Q: What does HSE06+rVV10 on r2SCAN+rVV10 geometries give for an Mo adatom on a free-standing 1H-MoS2 monolayer with a single top-side S vacancy, biaxially stretched by 4% (remark: not checked against measurements; the top is a crossing of two electronic states; a lower path may be missing; a trap on the path costs more to leave; leaving the opening costs more)?
A: The through-sheet diffusion barrier from above, starting at the landing site is 1.41 eV and the E_b(bottom→top) through the sheet, referenced to the landing site is 1.74 eV.

Task: estimate the LDA result for polar orthorhombic ZrO2 (space group 29) with cation-site Mg at 9.38% and compensating O vacancies on 4.69% of the O sublattice (fully relaxed, single Zr29Mg3O61 SQS) (remark: a more distorted form of the stress-free polar phase is lower).
Answer: mean strain-clamped static permittivity, electronic plus ionic 32.4, ε_a at fixed strain (static, long axis) 21.8, clamped static relative permittivity along b 27.1 and ε_c at fixed strain (static, polar axis) 48.4

Q: What does ωB97M(2)//PBE0-D3(BJ) give for the gas-phase reaction Ti(NMe2)3(OH) → Ti(NMe2)2(OH) + NMe2 (remark: not checked against measurements)?
A: The BDE_298 is 331.7 kJ/mol.

Q: What does LAK on r2SCAN geometries give for an H that isn't a hydroxyl's at interstitial H (charge 0; with a neutral H atom or a hole on O) in amorphous InGaZnO4 quenched at 3 K/ps (remark: a learned potential made the glass; such forms are almost never the stable ones; most sites ionize in HSE06)?
A: The ¹H isotropic hyperfine coupling a_iso averaged over 13 sites is 891 MHz, the isotropic part of the hydrogen-1 hyperfine tensor (lowest of 13 sites) is 659 MHz, the A_iso(¹H) (maximum of 13 sites) is 1157 MHz, the 1σ dispersion in the isotropic part of the ¹H hyperfine tensor over 13 sites is 157 MHz, the isotropic ¹H hyperfine coupling (mean over the 3 sites where it's bonded to 1 Ga and 1 Zn) is 876 MHz and the isotropic ¹H hyperfine coupling (mean over the 3 sites where it's bonded to 1 Zn) is 983 MHz.

Task: estimate the rev-vdW-DF2 result for an ordered monolayer of the amine C4H11N (R-NH2 → RNH2*, R = butyl) on bare (0001)-oriented ruthenium surface (1-molecule cell, 3.97 molecules/nm²).
Answer: total number of gauche linkages in the tails 0 per cell, average number of bonds to the surface 1 per molecule and bond length between the molecule's anchoring N atom and the substrate Ru 2.24 angstrom

Task: estimate the optB88-vdW//rev-vdW-DF2 result for the reaction 4 IrAl(s) + [Al(N(CH3)2)3]2(g) → 6 AlN(s) + 4 Ir(s) + 3 C(s) + 9 CH4(g) (remark: this method missed its lab check, putting depositions too far uphill).
Answer: reaction energy (electronic) -12.02 eV, reaction Gibbs energy at 200 °C with all gaseous species at partial pressures of 1 bar -17.44 eV, reaction Gibbs energy at 300 °C with all gaseous species at partial pressures of 1 bar -18.40 eV and reaction Gibbs energy at 400 °C with all gaseous species at partial pressures of 1 bar -19.34 eV

Q: What does r2SCAN give for wz-GaN (ε = +3% (biaxial), (0001) film, collective wurtzite-to-wurtzite inversion via the layered-hexagonal geometry) (remark: not checked against measurements)?
A: The ferroelectric switching barrier is 444.0 meV per formula unit.

Task: estimate the ωB97M-V//ωB97X-D3(BJ) result for the gas-phase silylation Ru(CH3)Cp(CO)2 + Si2H6 → Ru(SiH3)Cp(CO)2 + SiH3CH3 (remark: not checked against measurements; part of the path wasn't followed, so the barrier may be higher).
Answer: ΔH‡(298 K) relative to separated reactants on the singlet surface 147.4 kJ/mol

Q: What does r2SCAN+rVV10 give for lone Pd adatom on a suspended 1H-MoS2 sheet, one layer thick, with a 21.8° tilt boundary of pentagons and heptagons with Mo-Mo bonds (at its landing site)?
A: The Q_B(Pd) is -0.10 e, the Pd magnetic moment (Hirshfeld) is 0.00 μ_B, the total spin moment M_tot is 0 μ_B, the shortest palladium–sulfur distance is 2.30 angstrom and the shortest palladium–molybdenum distance is 2.62 angstrom.

Task: estimate the rev-vdW-DF2 result for an ordered monolayer of the sulfonic acid C18H38O3S (R-SO3H → RSO3* + ½ H2, R = octadecyl) on bare (0001)-oriented cobalt surface (1-molecule cell, 3.17 molecules/nm²) (remark: this kind of calculation missed its lab check; such changes were mostly too negative).
Answer: Φ_coated − Φ_uncoated -0.14 eV

Task: estimate the DD-r2SCAN result for the C–C complex (C_O–C_O) in beta-gallia in #12 (ground-state configuration in each charge state) (remark: not checked against measurements).
Answer: relaxation volume in charge state +2 with the Fermi level at the valence band maximum 8.7 Å^3, Ω_rel for q = +2 with E_F at the conduction-band minimum 23.0 Å^3, ∂E^f/∂ε_biax, (001) plane, tensile ε > 0, q = +2, E_F = VBM -49 meV/% and dE^f/dε under [100] uniaxial tension, charge state +2, E_F = E_V 60 meV/%

Task: estimate the r2SCAN on r2SCAN+rVV10 geometries result for an F atom (bonded to Mo; F-Mo 1.86 Å) of intact adsorbed MoF6 on bare (111)-oriented iridium surface (surface concentration Γ = 0.98 nm⁻²) (remark: partly dissociated, with a bond stretched by over 18%; a charge-transfer final state, so the main line may lie higher).
Answer: Bader charge of F with the core hole (hole charge included) 0.03 e and gain in QTAIM electron population of the adsorbate due to the core hole (exaggerates the charge transfer) 0.86

Task: estimate the r2SCAN+rVV10 result for one CH4 molecule on free-standing pristine graphene (noncovalently adsorbed).
Answer: net spin magnetic moment μ_s 0.00 μ_B

Q: What does r2SCAN with half a core hole give for an O atom (neighbours In at 2.08 Å (which has 5 O), In at 2.11 Å (5 O), In at 2.11 Å (6 O)) in a-InGaZnO (In:Ga:Zn = 2:1:2) (quenched structure 2, no defects, broadening of 1 eV, energy axis shifted so the ZnO peak matches experiment) (remark: not checked against measurements; a learned potential made the glass)?
A: The oxygen K-edge photoabsorption cross section at peak 1 of 3 is 1.11 Mb, the σ_abs at O K-edge peak 2 of 3 is 0.74 Mb and the peak absorption cross section σ_peak at the oxygen K edge (3rd peak out of 3) is 0.93 Mb.

Task: estimate the r2SCAN on r2SCAN+rVV10 geometries result for an N atom (bonded to H, and to Al and 2 Ru of the surface) of intact adsorbed NH on RuAl(110) (clean surface) (surface concentration Γ = 1.00 nm⁻²).
Answer: ground-state Bader charge of N -1.42 e, Bader charge of N with the core hole (hole charge included) -1.34 e and gain in QTAIM electron population of the adsorbate due to the core hole (exaggerates the charge transfer) 0.72

Task: estimate the DD-r2SCAN result for the Se–O complex (Se_Si–O_i) in elemental silicon (net magnetization 1 μB (q = +1), 0 μB (q = 0)) (remark: such values missed their lab check).
Answer: energy released on relaxing charge state +1 from the equilibrium geometry of charge state 0 to its own 0.02 eV, S_HR in charge state +1, from the geometry of charge state 0 0.75, effective phonon energy at charge +1, +1/0 configuration coordinate 29 meV, energy released on relaxing charge state 0 from the equilibrium geometry of charge state +1 to its own 0.02 eV, S_HR in charge state 0, from the geometry of charge state +1 0.73 and effective phonon energy at charge 0, +1/0 configuration coordinate 28 meV